First-principles data

Q: What does OFR2 give for triiron carbide (Fe3C) (space group R-3c) (spins up-up-down) (remark: doubtful)?
A: The energy relative to the parallel start is 100.7 meV per Fe atom.